| Compound | Symmetry | System | Theory | Calculated bandgap [eV] |
|---|---|---|---|---|
| ordered Mg0.25Zn0.75Se0.25Te0.75 | R3m | at the lattice parameters of MgCd3SeTe3 | HSE06 | 1.7 |
| GaAlBi2 | Ama2 | - | PBEsol | 0.0 |
| Ba2P2O7 | C2/m | - | HSE06 | 6.5 |
| orthorhombic NiGe | Pnma | +1.5% shear strain between [010] and [100] | PBEsol | 0.0 |
| IrSn | Pm-3m | - | PBEsol | 0.0 |
| Ca4Cd2As2BiSb | Cm | - | HSE06 | 1.1 |
| CaMgC2N4 | R-3m | - | evGW0@r2SCAN | 6.0 |
| ordered TiSe0.75S0.25 | C2 | - | optB88-vdW | 0.0 |
| Fe4TiSi3 | P4/mmm | under biaxial strain of -2% in the (001) plane | LDA | 0.0 |
| C16H6F4N2O2 | P2_1/c | 2 GPa | r2SCAN+D3(BJ) | 1.1 |
| La3Pt2O7 | I4/mmm | on the lattice of La3Ni2O7 | HSE06 | 0.0 |
| CaMgPH | R-3m | under biaxial strain of +1% in the (0001) plane | TPSS | 1.4 |